| Crystal | Case | Theory | Remark | Minimum bond distance r_min(Si–Si) [angstrom] | Longest Si–Si bond length [angstrom] | d(Si_surf–Si_ads) [angstrom] |
|---|---|---|---|---|---|---|
| bare Si(100), with buckled dimers (p(2×2)) | surface Si atom (bonded to 3 Si, and to Si of the adsorbate; 0.4 Å below the adsorbate-free surface's top heavy atom) beside reacted SiH2(NEt2)2 (split into C4H12NSi (on Si) and C4H10N (on Si)), coverage 0.42 per nm² | r2SCAN+rVV10 | other products may be lower | 2.35 | 2.39 | 2.32 |